r2SCAN meta-GGA gives EuTa2S6 (space group P21/c) a density of 5.69 g/cc.
r2SCAN+rVV10 predicts that MgTi3Mn2Pd2 (space group P4/mmm) has a total magnetic moment per atom of 0.0 μB per atom.
r2SCAN+U predicts that NiScO2 (space group R-3m) has a ΔHf of -2.5 eV atom⁻¹.
HSE06 hybrid DFT gives Li3FeN2 (space group I-42d) a total magnetic moment per atom of 0.0 μB per atom.